At the r2SCAN+rVV10 level, the reaction Mo(cht)(CO)3 → Mo(cht)(CO)2* + CO* (Mo(cht)(CO)3 = tricarbonyl(cycloheptatriene)molybdenum) at a full inhibitor layer of aniline (bound by aniline → C6H6N* + ½ H2; 2.6 per nm²) on bare Mo(110) (1.54 nm² cell) (remark: not checked against measurements) shows a reaction energy to the adsorbed products, relative to the separated reactants of -0.38 eV.

At the r2SCAN level, an O atom (of a hydroxyl; neighbours Zn at 2.21 Å (which has 4 O), In at 2.26 Å (6 O), In at 2.43 Å (6 O); H at 0.973 Å; 0.97 Å from the defect) at interstitial H (charge +1; as a hydroxyl; nearest metals Zn at 2.6 Å, In at 2.6 Å, In at 2.7 Å, Ga at 3.3 Å and Ga at 3.6 Å) in low-density amorphous InGaZnO4 (4.75 g/cm³) (remark: not checked against measurements; a learned potential made the glass; includes a lasting rearrangement of the glass; without the cell's charged background, about 0.2 eV higher per unit of positive charge; with the core hole its sign may differ) shows an initial-state oxygen 1s core-electron binding energy minus its mean value in the film without defects of 1.06 eV and a defect-induced initial-state shift in the O 1s binding energy of the same atom of 1.36 eV.

At the HSE06 ΔSCF on r2SCAN+rVV10 geometries level, an O atom (in C3H9HfNO; bonded to H and Hf) of the adsorbed product of the step (O)2Hf(NEtMe)2* + H2O → (O)2Hf(NEtMe)(OH)* + HNEtMe (earlier: Hf(NEtMe)4 binds at O-H and loses NEtMe as HNEtMe, then the grafted group loses NEtMe as HNEtMe to another O-H) on amorphous SiO2 with 4.1 OH per nm² (coverage 0.69 per nm²) (remark: its lab check passed, but had no case like this; one small patch, and a learned potential made the glass; the surface is metastable, as it has a lower form; the product may have lower forms) shows an O 1s core-electron binding energy (CEBE) from the adsorbate-free substrate's vacuum level on a scale anchored to one measured line of 537.37 eV and a XPS chemical shift of O 1s from the substrate component of -0.80 eV.

According to DD-PBE0 on r2SCAN+rVV10 cells, glassy Y2O3 (remark: a learned potential made the glass) has a calculated gap including Urbach-type tail states of 6.10 eV.

According to r2SCAN-D4//ωB97X-D3(BJ), the gas-phase dissociative electron attachment e⁻ + Hf(NMe2)(OH)2 → Hf(OH)2⁻ + NMe2 (remark: not checked against measurements) has a reaction threshold energy from thermochemistry at 0 K of 3.64 eV.

At the DD-RSH-CAM level, an interstitial Cl atom in 2H-WSe2 (remark: a lower state may be missing; this method missed its lab check) shows a transition level (+1/−1) above E_v of 0.21 eV and a transition level (+1/−1) below E_c of 1.30 eV.

According to r2SCAN molecular dynamics, a recoiling Si atom in Si [Fd-3m] (bonded to 4 Si, 144-atom cell at 0 K, kicked about 3° off [110], 37° from pointing at a bonded neighbour, on a line that passes 0.2 Å from the Si atom 3.8 Å ahead) (remark: not checked against measurements; may be too low, as the damage wasn't relaxed; from the kinematics of one head-on collision with a free atom) has a kinematic threshold energy E_th of incident H ions for any lasting lattice damage of 102 eV, a kinematic threshold energy E_th of incident He ions for any lasting lattice damage of 31.4 eV, a kinematic threshold energy E_th of incident B ions for any lasting lattice damage of 17.1 eV, a kinematic threshold energy E_th of incident F ions for any lasting lattice damage of 14.2 eV, a kinematic threshold energy E_th of incident Ar ions for any lasting lattice damage of 14.1 eV and a kinematic threshold energy E_th of incident As ions for any lasting lattice damage of 17.3 eV.

According to PBEsol, 3-atom W nanocluster on adsorbate-free beta-Si3N4(0001) (lowest form found, unreacted with the surface) (remark: the same calculation in r2SCAN+rVV10 missed its lab check; the surface is metastable, as it has a lower form) has an E_b/n relative to isolated adatoms (positive = attractive) of 0.19 eV, a formation energy per metal atom (reference: bulk metal) of 1.53 eV and a binding energy per atom relative to free atoms (positive = bound) of 7.61 eV.

According to transition-state theory on rev-vdW-DF2//r2SCAN+rVV10 (no better than guessing on published processes), the initial uptake of bis(acetylacetonato)dioxomolybdenum with no inhibitor on amorphous WO3 with 4.1 OH per nm² (a model of tungsten's native oxide) versus amorphous Si3N4 with 4.3 NH2 and 4.3 NH per nm² (precursor at 10 Pa) (remark: this method missed its lab check on sticking probabilities; first steps on ideal surfaces, not a film's selectivity; one patch of a glass that a learned potential made; the limits are for a further step that takes 1 s or no time; the slab has a lower form; this approach missed its lab check on selectivity; uptake on Si3N4 may be too low; uptake on oxidised W is rough) has a lower bound on log₁₀(r_W,ox/r_Si3N4) for oxidized W at 150 °C of -11.6, a lower bound on log₁₀(r_W,ox/r_Si3N4) for oxidized W at 250 °C of -9.7, a lower bound on log₁₀(r_W,ox/r_Si3N4) for oxidized W at 350 °C of -8.4, a log10(r_ox-W/r_Si3N4) upper bound (150 °C) of -0.9, a log10(r_ox-W/r_Si3N4) upper bound (250 °C) of -1.0 and a log10(r_ox-W/r_Si3N4) upper bound (350 °C) of -1.1.

According to r2SCAN with semicore states, an In atom (bonded to 5 O at 2.10 to 2.41 Å) in In-Ga-Zn oxide (amorphous, 4:2:3 metal atomic ratio) (defect-free, quenched sample 2) (remark: such values missed their lab check, which had only other elements; a learned potential made the glass; the sign means little, as η is near 1) has a QCC C_Q for In-115 of 279 MHz.

At the r2SCAN+rVV10//rev-vdW-DF2 level, the Ir(CO)3* + AlH3Cl* → IrH(CO)3* + AlH2Cl* step on the (110) surface of IrAl with mixed Al/Ir termination (remark: the same calculation in rev-vdW-DF2 missed its lab check; a bond is so stretched that an adsorbate may be little more than its pieces) shows an E_a relative to separately adsorbed reactants of 0.83 eV.

According to RPBE//r2SCAN+rVV10, the reaction Hf(tfac)* + Htfac(g) → Hf(tfac)2* + H* (on O) (tfac = trifluoroacetylacetonate) at a top Hf atom (originally bonded to 5 O) on pristine amorphous HfO2 surface (1.19 nm² cell) (remark: not checked against measurements; a state may be metastable; crowded by its periodic images; one patch of a glass that a learned potential made) has a ΔE of ligand uptake of 0.59 eV.

According to LDA, Hf0.5Zr0.5O2 in the polar orthorhombic Pca2_1 structure doped with Sn at 6.25% of cation sites and containing uncompensated O vacancies at 1.56% of O sites (stress-free, one quasi-random Hf15Zr15Sn2O63 cell) (remark: not checked against measurements) has an a-axis lattice constant of 5.209 Å, a cell length b of 4.988 Å and a lattice parameter c of 5.025 Å.

At the DD-r2SCAN level, a Ru atom occupying an Al lattice site in AlN (net spin 1 μB at charge 0 and 2 μB at charge -1) (remark: the spin is unsure; such values missed their lab check) shows an E_rel (q = 0, from the q = -1 geometry) of 0.73 eV, a Huang–Rhys factor S for relaxation in charge state 0 from the geometry of charge state -1 of 9.1, an effective mode energy in charge state 0, one-dimensional 0/-1 configuration coordinate of 72 meV, an E_rel (q = -1, from the q = 0 geometry) of 0.75 eV, a Huang–Rhys factor S for relaxation in charge state -1 from the geometry of charge state 0 of 9.6 and an effective mode energy in charge state -1, one-dimensional 0/-1 configuration coordinate of 70 meV.

At the HSE06 on r2SCAN geometries level, an In atom (neighbours O at 2.05, 2.11, 2.15, 2.19 and 2.20 Å; nearest metal Ga at 2.81 Å; 2.18 Å from the defect) at an O vacancy (charge +1; the missing O was bonded to 1 In and 2 Ga; nearest metals Ga at 1.7 Å, In at 2.2 Å, Ga at 2.7 Å, In at 3.4 Å and Ga at 3.4 Å) in In-Ga-Zn oxide (amorphous, 1:4:1 metal atomic ratio) (remark: not checked against measurements; a learned potential made the glass; this method's Ga and In couplings were 30 to 70% too small in two measured radicals; the isotropic part lacks core polarization; this form is never the stable one in HSE06) shows an isotropic hyperfine constant A_iso of ¹¹⁵In of 685 MHz, a smallest-magnitude principal value of the ¹¹⁵In hyperfine tensor of 657 MHz, an intermediate-magnitude principal value of the ¹¹⁵In hyperfine tensor of 661 MHz and a largest-magnitude principal value of the ¹¹⁵In hyperfine tensor of 737 MHz.

At the r2SCAN+rVV10 level, the etch step CHF3(g) → CF2 (near the surface, with no covalent bond to it) + F (on 1 Al) + H (on 1 O) (CHF3 breaking its C-F bond) on bare α-Al2O3(0001) (1.37 nm² cell) (remark: not checked against measurements) shows a reactant adsorption energy before reaction (negative means binding) of -0.84 eV and a ΔE_rxn (separated reactants → product) of -0.26 eV.

According to PBEsol + Landauer transport, the twin boundary in MoP (WC-type, twin plane (22-43)) (remark: the same calculation in r2SCAN missed its lab check on pure metals' clean boundaries) has an area-specific resistance of 2.21 fΩ m², a R̄ of 60.5 % and an area-normalized Landauer conductance of 0.2738 ×10¹⁵ S/m².

At the r2SCAN level, off-center F on Ni's site in NiSi [Pnma, no. 62] (remark: not checked against measurements) shows an E_f − E_f,min for F sites, Ni-rich limit bounded by zero native defect formation energy of 2.23 eV, an E_f − E_f,min for F sites, Si-rich limit bounded by zero native defect formation energy of 0.00 eV and a defect formation energy relative to the lowest-energy F site, with chemical potentials halfway between their extremes of 0.12 eV.

At the r2SCAN+rVV10 level, the reaction SiMe3(NMe2) → SiMe3* + NMe2* (dissociative adsorption) on clean (100) surface of TiN (1.16 nm² cell) shows a Bader charge of the reacting Ti atom at the transition state of 1.91 e, a Bader charge of the reacting Si atom at the transition state of 2.90 e and a Bader charge of the reacting N atom at the transition state of -1.36 e.

At the HSE06 level, a vanadium atom occupying a Ge lattice site in cristobalite-like GeSe2 [I-42d, no. 122] (remark: this method missed its lab check on levels) shows an emission bandwidth at 300 K for electron capture by a center of charge 0 of 0.33 eV.

According to HSE06 on r2SCAN geometries, a Zn atom (neighbours O at 1.95, 1.97, 2.05 and 2.43 Å; nearest metal Ga at 2.70 Å; 1.87 Å from the defect) at an O vacancy holding one H (charge 0; as H on metal; the missing O was bonded to 2 Ga and 1 Zn; nearest metals Ga at 1.7 Å, Zn at 1.9 Å, Ga at 1.9 Å, Ga at 2.9 Å and Zn at 3.5 Å) in In-Ga-Zn oxide (amorphous, 1:3:2 metal atomic ratio) (remark: not checked against measurements; a learned potential made the glass; the isotropic part lacks core polarization; this form is never the stable one in HSE06) has a ⁶⁷Zn Fermi contact coupling constant of 167 MHz, a ⁶⁷Zn HFC tensor principal value of least magnitude of 156 MHz, an intermediate-magnitude ⁶⁷Zn A-tensor principal component of 157 MHz and a ⁶⁷Zn HFC tensor principal value of greatest magnitude of 188 MHz.

According to DD-RSH-CAM, a C atom occupying a B lattice site in c-BN has a nearest-neighbor C-N distance (charge state -1) of 1.47 Å and an off-center displacement of C (charge state -1) of 0.67 Å.

At the r2SCAN with HSE06 band edges level, an interstitial Pt atom in B-Ta2O5 (remark: a lower state may be missing) shows a ZPL (h⁺ capture at q = +2) of 2.40 eV, a relaxation energy E_rel (hole capture, initial charge +2) of 1.27 eV, a ⟨ħω⟩ (h⁺ capture, initial q = +2) of 45 meV, a HR factor S, lower limit (h⁺ capture, charge state +2) of 28.1, a classical energy barrier for hole capture by multiphonon emission at charge +2 of 0.25 eV and a FWHM at 300 K of the luminescence from hole capture by a centre of charge +2 of 0.67 eV.

According to harmonic transition-state theory on rev-vdW-DF2, the surface reaction RhCl(CO)2* + H* ⟶ Rh(CO)2* + HCl* on the Rh(211) slab (remark: this method missed its lab check on barriers; probably too high; no saddle, and the path may rise further; a reactant or product has no intact minimum) has a log10(k_f/s⁻¹) at 200 °C, per site at unit coverages of -6.7, a log10(k_f/s⁻¹) at 300 °C, per site at unit coverages of -3.0 and a log10(k_f/s⁻¹) at 400 °C, per site at unit coverages of -0.4.